Calculated properties

According to HSE12, Sn3Si4C3 [Cm, #8] has a DOS near EF (about ±0.4 eV) of 0.130 states/eV per atom.
According to GGA-PBEsol, Ba7Bi3O2 [I4/mmm] has a DOS near EF (about ±0.4 eV) of 0.455 states/eV per atom.